First-principles data

crystal; system; functional; remark; result
zinc blende AlN co-doped with 4.17% Zn and 4.17% Si on the cation sites; fully relaxed, single Al44Zn2Si2N48 SQS; HSE06 on r²SCAN+rVV10 geometries; not checked against measurements; "VBO vs. wurtzite phase, anion-site alignment 0.70 eV; conduction-band offset relative to the wurtzite phase, aligned at the anions -1.17 eV"
amorphous In-Ga-Zn oxide (In:Ga:Zn = 3:1:1); "O atom (bonded to 4 In; 2.57 Å from the defect) at an O vacancy (charge 0; the missing O was bonded to 4 In; nearest metals In at 1.9 Å, In at 2.0 Å, In at 2.6 Å, In at 2.6 Å and In at 3.6 Å)"; r²SCAN; "such values missed their lab check; a learned potential made the glass"; "¹⁷O QCC (C_Q) -1.47 MHz; electric-field-gradient (EFG) asymmetry η 0.69"
alpha-quartz SiO2; Fe interstitial, ground-state structure at each charge state q; r²SCAN; not checked against measurements; "ε(2+/+) − E_v 2.61 eV; rate of change with pressure of E_T − E_V for the (+2/+1) level 42 meV/GPa; linear pressure coefficient of E_CBM − ε(+2/+1) 51 meV/GPa"
gaseous IF6⁻; singlet, anion of: iodine hexafluoride; ωB97X-D3(BJ); -; "smallest iodine–fluorine internuclear separation (central atom to ligand) 1.892 angstrom; longest I(center)–F(ligand) distance 2.049 angstrom; minimum F-I-F angle 82 deg; θ_max(F–I–F) 160 deg"
aqueous-phase silicon–nitrogen bond hydrolysis assisted by H3PO4 in silicon nitride modeled as the Si(NH2)2(OH)-N(SiH3)2 cluster; explicit solvation by 3 further H2O, 1 mol dm⁻³ etchant, by an associative mechanism; LC-ωPBE-D3(BJ)/SMD//B3LYP-D4; "this method missed its lab check; probably overstates the barrier, as another protonated group would leave first; ωB97M-V's Si-N barriers are far below those from measured etch rates"; "Gibbs free energy of activation ΔG‡ at 25 °C for the greatest climb from the reactants or any previously reached minimum 64.5 kJ mol⁻¹; base-10 logarithm of the per-bond Eyring rate in s⁻¹ at 25 °C and an etchant concentration of 1 mol L⁻¹ 1.5"
single-layer SnS sheet with the SnS-type lattice; under +4% uniaxial strain along the zigzag direction, armchair lattice constant fixed, relaxed from a polar initial structure; GGA-PBEsol; "not checked against measurements; the polar form is unstable; another form is lower than the polar one"; "lattice constant along the armchair direction 4.088 angstrom; zigzag lattice constant 4.207 angstrom; separation of the two outermost atomic planes 2.75 angstrom; cation off-centering along the armchair direction 0.197 angstrom; 2D polarization (in-plane) 162 pC/m; effective charge from the dipole moment per metal atom divided by its polar displacement 4.4 e"
gaseous bis(ethylcyclopentadienyl)magnesium (Mg(EtCp)2); Mg atom (bonded to 10 C), molecule in vacuo; r²SCAN ΔSCF on r²SCAN+rVV10 geometries; "its lab check passed, but lacked some of these elements; its calibration, in a metal, may not carry over"; vacuum-referenced Mg 2p3/2 core-level binding energy calibrated against one experimental peak 56.35 eV
otherwise H-covered Si(001)-2×1; reaction BH3(g) → BH2* + H* (dissociative adsorption) at neighbouring atoms of two dimers in one row (bare Si and bare Si), 2.36 nm² cell; r²SCAN+rVV10; -; "B-Si internuclear distance across the new bond in the optimized product structure 1.92 angstrom; H-Si internuclear distance across the new bond in the optimized product structure 1.49 angstrom"
gas-phase reaction WO2F2 + NH3 → WO2F(NH2) + HF; -; ωB97M-V//PBE0-D3(BJ); "not checked against measurements; the barrier from the reactants' complex may be much higher"; "enthalpy of activation at 298 K (one step, relative to separated reactants) 31.8 kJ mol⁻¹; activation Gibbs energy ΔG‡ at 298 K and 1 bar for a single step, with separated reactants as the zero of energy 75 kJ mol⁻¹; activation Gibbs energy ΔG‡ at 500 K and 1 bar for a single step, with separated reactants as the zero of energy 105 kJ mol⁻¹; activation Gibbs energy ΔG‡ at 700 K and 1 bar for a single step, with separated reactants as the zero of energy 135 kJ mol⁻¹"
interstitial H near the interface of amorphous Al2O3 on amorphous InGaZn4O7; 2.2 Å into the amorphous InGaZn4O7 from interface 1, bonded to 1 O at charge +1, bonded to 2 Ga at charge -1; HSE; "one site in one model; a metastable level; the glass itself may hold the carrier; this method missed its lab check; includes rebonding"; "vertical transition level relative to the a-InGaZn4O7 valence band maximum, q = -1 → 0 0.00 eV; relaxation energy after the vertical transition from charge -1 to 0 1.59 eV; ΔQ between the relaxed geometries of charge states 0 and -1 9.3 amu^½ Å"
h-BN monolayer, free-standing, with a 21.8° tilt grain boundary of 5- and 7-membered rings with like-atom B-B bonds, and one Fe atom; adatom arriving from the upper side, at its relaxed position, 96-atom periodic layer; r²SCAN+rVV10; the cell has a second, opposite boundary; "highest occupied molecular orbital (HOMO) energy with respect to the vacuum on the atom's side of the sheet -4.08 eV; LUMO energy relative to the vacuum level on the atom's side -2.47 eV"
(La, V) co-doped rutile TiO2 with 1 La and 1 V on Ti sites in 8 formula units; energetically most favorable arrangement found, no external stress, P1 space group, axes of the rutile parent cell with a ≤ b, single-domain fixed-cell response at 0 K; GGA-PBEsol; "the same calculation in r2SCAN+rVV10 missed its lab check; the rutile cell is partly reconstructed; the cell is polar, so this may be a frozen ferroelectric's response; undoped rutile TiO2 comes out much too soft"; "directionally averaged static relative permittivity ε_r 35.1; static dielectric tensor component ε_aa 32.7; static relative permittivity along the b axis 33.8; zero-frequency relative permittivity for E ∥ c 38.7"
a shorted capacitor of wurtzite Zn0.67Mg0.33O (0001) between N-ended TiN(111) electrodes; 8 cation planes thick, ordered alloy with zigzag chains of the rarer cation, rock-salt TiN strained to fit the film, abrupt single-domain model, at the interface that the polarization points away from; r²SCAN+rVV10; "not checked against measurements; the electrode is strained by up to 6.1%; an electrode reconstructed"; "areal number density of film O to electrode Ti contacts 11.0 per nm²; smallest interatomic separation between film-side O and electrode-side Ti 2.00 angstrom; average O(film)–Ti(electrode) contact distance 2.13 angstrom; areal number density of film Zn to electrode Ti contacts 7.3 per nm²; smallest interatomic separation between film-side Zn and electrode-side Ti 2.76 angstrom; average Zn(film)–Ti(electrode) contact distance 2.79 angstrom"
monoclinic ZrO2; Os dopant on a Zr site, spin magnetic moments of 2 and 1 μB in charge states 0 and -1, respectively; HISS + one-dimensional multiphonon theory with HSE06 coupling; "depends on where the coupling is taken; such values missed their lab check badly, and real capture can be far faster"; direct multiphonon electron capture cross-section at 300 K, charge state 0 5e-17 cm²
low-density amorphous InGaZnO4 (5.24 g/cm³); O atom (neighbours Ga at 1.86 Å (which has 4 O), Zn at 1.95 Å (4 O), In at 2.11 Å (5 O)), non-defective cell, melt-quench realization 1, spectrum broadened by 1 eV, photon energies calibrated using the experimental ZnO peak; LAK with a full core hole on r²SCAN geometries; "not checked against measurements; a learned potential made the glass"; "O K-edge absorption cross section at the 1st of 3 peaks 0.96 Mb; maximum cross-section σ_max of O K-edge absorption peak 2 of 3 0.92 Mb; absolute height of the 3rd of 3 oxygen K-edge absorption peaks 0.38 Mb"
amorphous In-Ga-Zn oxide (In:Ga:Zn = 5:1:3); "O atom (bonded to 3 In and 1 Zn; 2.96 Å from the defect) (the higher in coupling of 2 such) at an O vacancy holding one H (charge -1; as H on metal; the missing O was bonded to 1 Ga and 2 Zn; nearest metals In at 1.6 Å, In at 1.8 Å, Zn at 1.9 Å, Zn at 3.5 Å and In at 3.6 Å)"; r²SCAN; "such values missed their lab check; a learned potential made the glass; it may ionize in a larger cell; metals trap two of the electrons, and in HSE06 such forms are almost never as stable as charge +1"; "¹⁷O QCC (C_Q) 2.65 MHz; electric-field-gradient (EFG) asymmetry η 0.83"